Task: estimate the r2SCAN + SOC result for holes in the valence band of Sr5Bi3F (No. 140) (remark: The undoped crystal's own electrons and holes change the coefficient by 10 μV/K or more up to 10¹⁸ per cm³ at 300 K, up to 10¹⁹ at 600 K and up to 10¹⁹ at 900 K, and the second set's often at heavier doping and lower temperature too. Those values hang on the gap, and on giving electrons and holes the same relaxation time. r2SCAN usually makes a gap too narrow. HSE06 gives these bands a gap of 0.01 eV).
Answer: 900 K Seebeck coefficient when doped to 1e+18 carriers per cubic centimeter 35 μV K⁻¹, 900 K Seebeck coefficient when doped to 1e+19 carriers per cubic centimeter 111 μV K⁻¹ and 900 K Seebeck coefficient when doped to 1e+20 carriers per cubic centimeter 133 μV K⁻¹